Computed values

With r2SCAN+rVV10, we obtain for orthorhombic HfSnS3 (space group Pnma, No. 62) an average atomic basin volume of hafnium from Bader analysis of 12.2 Å³, an average atomic basin volume of tin from Bader analysis of 24.3 Å³ and an average atomic basin volume of sulfur from Bader analysis of 27.3 Å³. Calculations on cubic Ba3Ir4Zn4 (space group I-43m, No. 217) with DFT-r2SCAN yield an average atomic basin volume of barium from Bader analysis of 26.2 Å³, an average atomic basin volume of iridium from Bader analysis of 24.1 Å³ and an average atomic basin volume of zinc from Bader analysis of 17.9 Å³. With DFT-r2SCAN, we obtain for cubic YNiRhSn (space group F-43m, No. 216) an average atomic basin volume of yttrium from Bader analysis of 13.6 Å³, an average atomic basin volume of nickel from Bader analysis of 15.6 Å³, an average atomic basin volume of rhodium from Bader analysis of 20.7 Å³ and an average atomic basin volume of tin from Bader analysis of 20.1 Å³. Calculations on orthorhombic BaMg2O3 (space group Immm, No. 71) with DFT-r2SCAN yield an average atomic basin volume of barium from Bader analysis of 22.3 Å³, an average atomic basin volume of magnesium from Bader analysis of 4.8 Å³ and an average atomic basin volume of oxygen from Bader analysis of 15.8 Å³. Calculations on tetragonal La4CuZn3 (space group P4/mmm, No. 123) with DFT-r2SCAN yield an average atomic basin volume of lanthanum from Bader analysis of 25.3 Å³, an average atomic basin volume of copper from Bader analysis of 25.4 Å³ and an average atomic basin volume of zinc from Bader analysis of 26.8 Å³. With DFT-r2SCAN, we obtain for hexagonal Y3RhIn2Al3 (space group P-62m, No. 189) an average atomic basin volume of yttrium from Bader analysis of 16.6 Å³, an average atomic basin volume of rhodium from Bader analysis of 31.9 Å³, an average atomic basin volume of indium from Bader analysis of 33.3 Å³ and an average atomic basin volume of aluminum from Bader analysis of 15.9 Å³. Calculations on monoclinic LaP3O9 (space group Cc, No. 9) with DFT-r2SCAN yield an average atomic basin volume of lanthanum from Bader analysis of 19.9 Å³, an average atomic basin volume of phosphorus from Bader analysis of 2.9 Å³ and an average atomic basin volume of oxygen from Bader analysis of 18.2 Å³. Calculations on orthorhombic Mg2Ni5P3 (space group Cmc2_1, No. 36) with DFT-r2SCAN yield an average atomic basin volume of magnesium from Bader analysis of 5.2 Å³, an average atomic basin volume of nickel from Bader analysis of 12.7 Å³ and an average atomic basin volume of phosphorus from Bader analysis of 17.1 Å³. With DFT-r2SCAN, we obtain for monoclinic Li2Ca3MgSi2N6 (space group C2/m, No. 12) an average atomic basin volume of lithium from Bader analysis of 3.0 Å³, an average atomic basin volume of calcium from Bader analysis of 12.2 Å³, an average atomic basin volume of magnesium from Bader analysis of 5.5 Å³, an average atomic basin volume of silicon from Bader analysis of 3.4 Å³ and an average atomic basin volume of nitrogen from Bader analysis of 18.7 Å³. Calculations on Sm(HCO2)3 (space group R3m) with DFT-r2SCAN yield an average atomic basin volume of samarium from Bader analysis of 15.1 Å³, an average atomic basin volume of hydrogen from Bader analysis of 4.5 Å³, an average atomic basin volume of carbon from Bader analysis of 5.8 Å³ and an average atomic basin volume of oxygen from Bader analysis of 13.7 Å³. Calculations on orthorhombic Ba3Ca(CN2)N2 (space group Pnma, No. 62) with DFT-r2SCAN yield an average atomic basin volume of barium from Bader analysis of 27.1 Å³, an average atomic basin volume of calcium from Bader analysis of 14.6 Å³, an average atomic basin volume of carbon from Bader analysis of 6.7 Å³ and an average atomic basin volume of nitrogen from Bader analysis of 20.9 Å³. With r2SCAN+rVV10, we obtain for cinnabar (HgS) (space group P3221) an average atomic basin volume of mercury from Bader analysis of 23.5 Å³ and an average atomic basin volume of sulfur from Bader analysis of 24.1 Å³. With DFT-r2SCAN, we obtain for orthorhombic La2Pd2Sn (space group Immm, No. 71) an average atomic basin volume of lanthanum from Bader analysis of 22.8 Å³, an average atomic basin volume of palladium from Bader analysis of 23.6 Å³ and an average atomic basin volume of tin from Bader analysis of 29.6 Å³. With DFT-r2SCAN, we obtain for monoclinic Gd4FeO4Se4 (space group C2/m, No. 12) an average atomic basin volume of gadolinium from Bader analysis of 15.7 Å³, an average atomic basin volume of iron from Bader analysis of 9.8 Å³, an average atomic basin volume of oxygen from Bader analysis of 12.2 Å³ and an average atomic basin volume of selenium from Bader analysis of 34.0 Å³. With r2SCAN+rVV10, we obtain for triclinic C15H18ClIN2O2Pt (space group P-1, No. 2) an average atomic basin volume of chlorine from Bader analysis of 29.5 Å³. Calculations on tetragonal ordered In0.4Ga0.4Al0.2 (space group P4/mbm, No. 127) with DFT-r2SCAN yield an average atomic basin volume of indium from Bader analysis of 24.0 Å³, an average atomic basin volume of gallium from Bader analysis of 21.0 Å³ and an average atomic basin volume of aluminum from Bader analysis of 17.6 Å³. Calculations on triclinic C3H7KN8O4 (space group P-1, No. 2) with r2SCAN+rVV10 yield an average atomic basin volume of potassium from Bader analysis of 19.6 Å³, an average atomic basin volume of carbon from Bader analysis of 5.6 Å³, an average atomic basin volume of oxygen from Bader analysis of 18.6 Å³, an average atomic basin volume of nitrogen from Bader analysis of 12.4 Å³ and an average atomic basin volume of hydrogen from Bader analysis of 2.5 Å³. Calculations on LiTl2AsBr6 (space group R-3) with r2SCAN+rVV10 yield an average atomic basin volume of lithium from Bader analysis of 3.8 Å³, an average atomic basin volume of thallium from Bader analysis of 31.9 Å³, an average atomic basin volume of arsenic from Bader analysis of 15.4 Å³ and an average atomic basin volume of bromine from Bader analysis of 34.3 Å³. Calculations on monoclinic Hf2Ni6Pt (space group C2/m, No. 12) with DFT-r2SCAN yield an average atomic basin volume of hafnium from Bader analysis of 13.0 Å³, an average atomic basin volume of nickel from Bader analysis of 12.4 Å³ and an average atomic basin volume of platinum from Bader analysis of 18.1 Å³. Calculations on SrLa5Bi6 (space group C2/m) with r2SCAN+rVV10 yield an average atomic basin volume of strontium from Bader analysis of 21.1 Å³, an average atomic basin volume of lanthanum from Bader analysis of 25.4 Å³ and an average atomic basin volume of bismuth from Bader analysis of 48.9 Å³. Calculations on cubic TiCoRhGa (space group F-43m, No. 216) with DFT-r2SCAN yield an average atomic basin volume of titanium from Bader analysis of 9.2 Å³, an average atomic basin volume of cobalt from Bader analysis of 13.2 Å³, an average atomic basin volume of rhodium from Bader analysis of 18.3 Å³ and an average atomic basin volume of gallium from Bader analysis of 12.6 Å³. With DFT-r2SCAN, we obtain for hexagonal PrCuSi (space group P6_3/mmc, No. 194) an average atomic basin volume of praseodymium from Bader analysis of 20.8 Å³, an average atomic basin volume of copper from Bader analysis of 17.6 Å³ and an average atomic basin volume of silicon from Bader analysis of 23.8 Å³. With r2SCAN+rVV10, we obtain for tetragonal ErW(CN)8·4H2O (space group P4/nmm, No. 129) an average atomic basin volume of erbium from Bader analysis of 12.5 Å³, an average atomic basin volume of tungsten from Bader analysis of 10.2 Å³, an average atomic basin volume of carbon from Bader analysis of 10.2 Å³, an average atomic basin volume of oxygen from Bader analysis of 18.1 Å³, an average atomic basin volume of nitrogen from Bader analysis of 21.1 Å³ and an average atomic basin volume of hydrogen from Bader analysis of 1.9 Å³. Calculations on tetragonal Fr2CaBr2Cl2 (space group I4/mmm, No. 139) with r2SCAN+rVV10 yield an average atomic basin volume of francium from Bader analysis of 43.7 Å³, an average atomic basin volume of calcium from Bader analysis of 13.0 Å³, an average atomic basin volume of bromine from Bader analysis of 45.4 Å³ and an average atomic basin volume of chlorine from Bader analysis of 32.4 Å³. With DFT-r2SCAN, we obtain for La2RhGe (space group P21/m) an average atomic basin volume of lanthanum from Bader analysis of 24.9 Å³, an average atomic basin volume of rhodium from Bader analysis of 27.9 Å³ and an average atomic basin volume of germanium from Bader analysis of 27.9 Å³. Calculations on tetragonal LaY2MgC (space group P4/mmm, No. 123) with DFT-r2SCAN yield an average atomic basin volume of lanthanum from Bader analysis of 28.5 Å³, an average atomic basin volume of yttrium from Bader analysis of 21.2 Å³, an average atomic basin volume of magnesium from Bader analysis of 40.8 Å³ and an average atomic basin volume of carbon from Bader analysis of 21.2 Å³. With r2SCAN+rVV10, we obtain for monoclinic Y2MgTe4 (space group C2/m, No. 12) an average atomic basin volume of yttrium from Bader analysis of 16.3 Å³, an average atomic basin volume of magnesium from Bader analysis of 6.8 Å³ and an average atomic basin volume of tellurium from Bader analysis of 46.1 Å³. Calculations on Hf2Cu2Al (space group P4/mbm) with DFT-r2SCAN yield an average atomic basin volume of hafnium from Bader analysis of 14.8 Å³, an average atomic basin volume of copper from Bader analysis of 19.0 Å³ and an average atomic basin volume of aluminum from Bader analysis of 15.2 Å³. Calculations on monoclinic Ti4Zn5Ga (space group C2/m, No. 12) with DFT-r2SCAN yield an average atomic basin volume of titanium from Bader analysis of 12.0 Å³, an average atomic basin volume of zinc from Bader analysis of 17.0 Å³ and an average atomic basin volume of gallium from Bader analysis of 19.1 Å³. Calculations on orthorhombic NpSi (space group Pnma, No. 62) with DFT-r2SCAN yield an average atomic basin volume of neptunium from Bader analysis of 23.7 Å³ and an average atomic basin volume of silicon from Bader analysis of 21.5 Å³. With DFT-r2SCAN, we obtain for Hf2AlC (space group R-3m) an average atomic basin volume of hafnium from Bader analysis of 14.1 Å³, an average atomic basin volume of aluminum from Bader analysis of 24.3 Å³ and an average atomic basin volume of carbon from Bader analysis of 13.6 Å³. Calculations on triclinic C15H12BrNO2S (space group P-1, No. 2) with r2SCAN+rVV10 yield an average atomic basin volume of carbon from Bader analysis of 9.1 Å³, an average atomic basin volume of hydrogen from Bader analysis of 6.7 Å³, an average atomic basin volume of oxygen from Bader analysis of 16.1 Å³, an average atomic basin volume of nitrogen from Bader analysis of 17.2 Å³, an average atomic basin volume of sulfur from Bader analysis of 26.6 Å³ and an average atomic basin volume of bromine from Bader analysis of 35.6 Å³.